Simulation summary

According to DFT (PBEsol), a neutral Cr vacancy in MoCrC (molybdenum chromium carbide) (space group P3m1) (27-atom host supercell, chemical potentials taken from the elemental phases) has a formation energy of 2.88 eV.